When the reactant complex of the gas-phase ligand exchange Nb(CH3)3Cl2 + Zn(C2H5)2 → Nb(C2H5)(CH3)3Cl + Zn(C2H5)Cl (singlet) is calculated with ωB97X-D3(BJ), the Zn-Cl distance (bond that the reaction forms) is 2.95 Å and the Zn-Cl Mayer bond order (bond that the reaction forms) is 0.09. We ran ωB97X-D3(BJ) on the transition state for gas-phase ligand exchange between SiHCl2CH2CH3 and Zn(C2H5)2 to give SiHCl(CH2CH3)2 and Zn(C2H5)Cl (singlet path) and found that its Zn-Cl distance (forming bond) is 2.56 Å and its Zn-Cl Mayer bond order (forming bond) is 0.31. We ran ωB97X-D3(BJ) on the reactant complex of the gas-phase ligand exchange Co(tmeda)Cl2 + Zn(C2H5)2 → Co(tmeda)(C2H5)Cl + Zn(C2H5)Cl (quartet; tmeda: tetramethylethylenediamine) and found that its Zn-Cl distance (bond that the reaction forms) is 2.89 Å and its Zn-Cl Mayer bond order (bond that the reaction forms) is 0.13.